Q: What does r2SCAN meta-GGA give for MgMnNiGa (space group F-43m, cubic)?
A: The max. atomic moment is 3.69 μ_B, the magnetic polarization J is 0.84 T, the abs(P(EF)) is 33 % and the energy by which FM order is favored over the best competing order is 130.1 meV per magnetic atom.

Q: What does r²SCAN+rVV10 give for K6MnS4 (space group P63mc, hexagonal)?
A: The max. atomic moment is 4.19 μ_B, the magnetic polarization J is 0.00 T and the energy by which FM order is favored over the best competing order is -1 meV per magnetic atom.